Simulation summary

(001)-oriented CrB-type HfNi surface, 10.2 Å thick layer
functional: PBE
electron work function: 4.02 eV

(0001)-oriented CdIn₃ surface (#194), 8.1 Å thick layer
functional: PBEsol
electron work function: 4.00 eV

(100)-oriented monoclinic WP₂ surface, 11.2 Å thick layer
functional: PBE
electron work function: 4.67 eV

(112̄0)-oriented WC-type NbN surface, 7.4 Å thick layer
functional: PBE
electron work function: 4.03 eV
observed: NbN (phase not stated): work function 3.92 eV

(001)-oriented NbPdSi surface (#62), 14.8 Å thick layer
functional: PBE
electron work function: 4.24 eV

(110)-oriented Fe₄Co surface (#87), 4.5 Å thick layer
functional: PBE
electron work function: 4.06 eV

rutile VO2 (P42/mnm), (001) surface, 4.3 Å film
functional: PBE
electron work function: 4.96 eV
observed: VO2 (P21/c): work function 4.81 eV

(101̄0)-oriented NaSnSb surface (#186), 7.5 Å thick layer
functional: PBE
electron work function: 3.47 eV

(112̄0)-oriented W₂CO surface (#156), 5.9 Å thick layer
functional: PBE
electron work function: 4.30 eV

TiPS3 (R-3), sheet, 1 layer
functional: optB86b-vdW
electron work function: 4.39 eV

TiOCl (#59), 2D form, number of layers: 1
functional: LDA
electron work function: 5.38 eV

(010)-oriented SrCaNi₄As₄ surface (#12), 4.1 Å thick layer
functional: PBEsol
electron work function: 4.01 eV

(100)-oriented Al₃Sn surface (#139), 10.6 Å thick layer
functional: r2SCAN
electron work function: 4.23 eV

(100)-oriented Nb₃V surface (#51), 9.6 Å thick layer
functional: r2SCAN
electron work function: 3.59 eV

(101̄0)-oriented α-Sc surface, 11.4 Å thick layer
functional: PBE
electron work function: 3.56 eV
observed: Sc (hcp, P63/mmc): work function 3.5 eV

IrNiSi₂, film with its surfaces parallel to the (010) planes, around 12 Å in thickness, indices relative to the ordered structure's axes, outermost Ir exchanged for Pd
functional: r²SCAN+rVV10
electron work function: 4.33 eV